[r²SCAN] (101̄0)-oriented GaAl₂C surface [P6₃/mmc], Ga (out of GaAl₂) termination above 2 Al (out of GaAl₂) and 2 C: Δz of surface Ga (positive away from the slab center) = -0.16 Å
[r2SCAN+U] rock-salt MnO [Fm-3m], (210) surface, ending in MnO over MnO: Δz of surface O (positive away from the slab center) = -0.08 Å, Δz of surface Mn (positive away from the slab center) = -0.11 Å
[r2SCAN+U] Mn2CrSbO6 [P21/c], (101) surface, ending in O over O and O: Δz of surface O (positive away from the slab center) = -0.24 Å
[r²SCAN] BaTiO3 [Amm2], (010) surface, ending in half a plane of O over BaTiO: Δz of surface O (positive away from the slab center) = -0.24 Å
[r²SCAN] (112̄)-oriented Sr₂WO₅ surface [C2/c], O termination above 2 O, 2 O and 2 Sr: Δz of surface O (positive away from the slab center) = -0.05 Å
[r²SCAN] (103)-oriented ScRuSn surface [I4/mmm], a half layer of Ru termination above Sc: Δz of surface Ru (positive away from the slab center) = -0.37 Å
[r²SCAN] LiMo2SbO8 [C2/c], (001) surface, ending in half a plane of LiO2 over O: Δz of surface O (positive away from the slab center) = -0.04 Å, Δz of surface Li (positive away from the slab center) = -0.21 Å
[r²SCAN] (101)-oriented Ca₃Ir₂C surface [C2/c], Ca termination above Ir: Δz of surface Ca (positive away from the slab center) = -1.38 Å
[r²SCAN] LaTa3O9 [C2/m], (100) surface, ending in half a plane of O over 2 O and Ta: Δz of surface O (positive away from the slab center) = 0.10 Å
[r2SCAN+U] (110)-oriented SrGaMoO₅ surface [C2/c], O termination above Sr: Δz of surface O (positive away from the slab center) = -0.17 Å
[r2SCAN+rVV10] (100)-oriented barium tritelluride surface [P4̄2₁m], Te termination above BaTe: Δz of surface Te (positive away from the slab center) = 0.06 Å
[r2SCAN+U] (011̄2)-oriented Tl₂Nb₆VCl₁₈ surface [R3̄], Tl termination above Cl: Δz of surface Tl (positive away from the slab center) = -0.28 Å
[r²SCAN] NiAs-type PtSn [P63/mmc], (0001) surface, ending in half a plane of Pt over Sn: Δz of surface Pt (positive away from the slab center) = -0.19 Å
[r²SCAN] (010)-oriented PdScF₆ surface [P1̄], F termination above 2 F: Δz of surface F (positive away from the slab center) = -0.16 Å
[r2SCAN+rVV10] Ag2HgSnS4 [I-42m], (001) surface, ending in half a plane of Ag over 2 S: Δz of surface Ag (positive away from the slab center) = -1.21 Å
[r²SCAN] (101)-oriented ErTiGe surface [P4/nmm], a half layer of Ge termination above Ti: Δz of surface Ge (positive away from the slab center) = -0.16 Å
[r²SCAN] La3Pd4Si4 [Immm], (114) surface, ending in Si over Si and LaPd: Δz of surface Si (positive away from the slab center) = -0.28 Å
[r²SCAN] (011)-oriented CuRhSnS₄ surface [Imma], a half layer of Sn termination above Cu: Δz of surface Sn (positive away from the slab center) = 0.18 Å
[r²SCAN] (100)-oriented MgAgAs-type ErPtSb surface, a half layer of Pt termination above ErSb: Δz of surface Pt (positive away from the slab center) = -0.54 Å
[r²SCAN] (110)-oriented PtSnTe surface [P2₁3], a half layer of Sn termination above Pt₂SnTe: Δz of surface Sn (positive away from the slab center) = -0.12 Å
[r2SCAN+rVV10] Te3SeO8 [P-1], (101) surface, ending in O over O, Se, O, Te (out of Te2O), TeO (out of Te2O), 2 O, O, O and Te: Δz of surface O (positive away from the slab center) = 0.08 Å
[r²SCAN] (101)-oriented HP3-silicon disulfide surface, a half layer of S termination above S and Si: Δz of surface S (positive away from the slab center) = 0.10 Å
[r2SCAN+U] (101)-oriented BaCrF₄ surface [I4/mcm], a half layer of Cr termination above F: Δz of surface Cr (positive away from the slab center) = -1.11 Å
[r²SCAN] (101̄1)-oriented Ta₁₀Ga₆C surface [P3̄1m], Ta termination above TaGa: Δz of surface Ta (positive away from the slab center) = -0.45 Å
[r²SCAN] (010)-oriented ZnBeSe₂ surface [Pmc2₁], Se termination above Be: Δz of surface Se (positive away from the slab center) = 0.11 Å
[r²SCAN] (103)-oriented LaRu₂Ge₂ surface [I4/mmm], Ru termination above Ge: Δz of surface Ru (positive away from the slab center) = -0.21 Å
[r²SCAN] Sm2Co5Ga2 [R-3m], (0001) surface, ending in half a plane of Co over Sm: Δz of surface Co (positive away from the slab center) = -0.39 Å
[r²SCAN] (101̄0)-oriented Sc₃Mg₂In surface [P3̄m1], ScMg termination above ScIn: Δz of surface Mg (positive away from the slab center) = 0.00 Å, Δz of surface Sc (positive away from the slab center) = -0.21 Å
[r²SCAN] LaNi2In [Pmma], (001) surface, ending in In over La: Δz of surface In (positive away from the slab center) = -0.10 Å
[r²SCAN] (210)-oriented β-iron monoboride surface, B termination above Fe: Δz of surface B (positive away from the slab center) = -0.04 Å
[r²SCAN] (110)-oriented gamma-copper(I) chloride surface, a half layer of CuCl termination above CuCl: Δz of surface Cu (positive away from the slab center) = -0.90 Å, Δz of surface Cl (positive away from the slab center) = 0.19 Å
[r²SCAN] (101̄2)-oriented ZrCu₂P₂ surface [P3̄m1], P termination above Cu: Δz of surface P (positive away from the slab center) = 0.04 Å